{"compound": "Sc4AgNi2Hg", "space_group": "R-3m", "method": "BLYP", "calculated Eg [eV]": 0.00}
{"compound": "CoNi2InSb", "space_group": "P3m1", "system": "on the lattice of PdNi2InSb", "method": "mBEEF", "calculated Eg [eV]": 0.00}
{"compound": "CaNiO2", "space_group": "P4/mmm", "system": "at 4 GPa", "method": "SevenNet-l3i5 (machine-learned potential)", "volume per atom [A^3/atom]": 11.3}
{"compound": "YCu2Sc2Te2O4", "space_group": "I4/mmm", "method": "r2SCAN+D3(BJ)", "calculated density [g/cm3]": 5.814, "⟨dNN⟩ [Å]": 2.279, "unit-cell edge length a [Å]": 3.795, "c lattice constant [Å]": 24.80, "⟨dNN⟩ (Sc site, 4-fold coordination) [Å]": 2.045}
{"compound": "Sr2IrInO6", "space_group": "C2/m", "system": "biaxial ε∥ = +0.75%, (001) plane", "method": "MACE-MPA-0 (machine-learned potential)", "volume per atom [A^3/atom]": 13.7}
{"compound": "Nb3PbO6", "space_group": "P6_322", "method": "DFT (PBEsol)", "mean density of states in a window of roughly ±0.4 eV centred on EF [states/eV per atom]": 0.412}
{"compound": "FeCoNi2", "space_group": "I4/mmm", "system": "+1.2% biaxial strain in the (001) plane", "method": "DFT (r2SCAN)", "magnetic moment per atom [Bohr magnetons per atom]": 1.49}
{"compound": "ZrNi4Sb", "space_group": "F-43m", "system": "+2.4% biaxial strain in the (001) plane", "method": "hybrid DFT (HSE06)", "mean density of states in a window of roughly ±0.2 eV centred on EF [states/eV per atom]": 0.137, "spin polarization near the Fermi level [%]": -8.82, "highest spin moment of any atom [μB]": 0.476}